Simulation summary

* Si6CSn4Ge (P1), As_Sn defect (site 2 of 4), 1-in-12 replacement: r²SCAN+D3(BJ)-ATM density of states within about 0.4 eV of the Fermi level 0.132 states/eV per atom
* Ba2SnTe3 (P-3m1), (11-20) surface, 11.9 Å film: DFT (LDA) ionization potential 4.02 eV
* Mo4AlGeC2 (P-6m2), Pb_Ge defect, 1-in-4 replacement: DFT (LDA) (remark: doubtful: it includes the strain energy of another functional's geometry) substitution energy 1.63 eV
* IrCo (P-3m1), (10-10) surface, 6.9-Å-thick slab: DFT-PBEsol magnetic moment 0.89 μB/atom
* Li2TiN2 (P-3m1), (11-20) surface, 9.1-Å-thick slab: DFT (LDA) (remark: doubtful: it includes the strain energy of another functional's geometry) surface energy 1.77 J/m2
* K2PtBr4 (P4/mmm), Te_Br defect, 1-in-16 replacement: DFT-HSE06 lattice constant a 7.564 Å, lattice constant c 4.399 Å, mean distance from the doped site to its nearest neighbour 2.520 Å, change in volume per atom 1.774 %
* BaMn2PAs (I4mm), Ge_As defect, 1-in-5 replacement: DFT-r2SCAN lattice constant a 3.862 Å, lattice constant c 13.44 Å, mean distance from the doped site to its 4 nearest neighbours 2.430 Å, change in volume per atom 1.204 %
* PdSeS (P3m1), P_S defect, 1-in-9 replacement: r²SCAN+D3(BJ) density of states within about 0.4 eV of the Fermi level 0.340 states/eV per atom
* YFe4As2 (P42/mnm), (100) surface, 10.7-Å-thick slab: DFT-PBEsol mean distance to the nearest neighbour 2.397 Å, distance between the film's outermost nuclei 10.41 Å, shortest distance between two atoms 2.278 Å
* Ca2AsI (R-3m), (11-20) surface, 6.5-Å-thick slab: HISS+SOC calculated smallest direct gap 1.455 eV
* Sc6ZrSe8 (I4/mmm), Te_Se defect (6-fold site), 1-in-16 replacement: DFT-PBEsol density of states within about 0.4 eV of the Fermi level 0.539 states/eV per atom
* H2InPO5 (P-1), V_O[0] defect (site 4 of 5), simulation box of 36 atoms: RS-DDH calculated widest gap near the Fermi level 7.271 eV, calculated gap between filled and empty levels 7.271 eV